DFT results

r2SCAN+rVV10 predicts that the antiperovskite La₃SnC (310) surface has an E_surf of 1.07 J/m2.

r2SCAN predicts that the (51-1) surface of CaNd2Ga2O7 in Cc has an E_surf of 1.34 J/m2.

r2SCAN gives the (201) surface of VNi12CuZn2 in P4/mmm an E_surf of 2.32 J/m2.

r2SCAN predicts that the trititanium tetranitride (010) surface in Cmmm has an E_surf of 0.84 J/m2.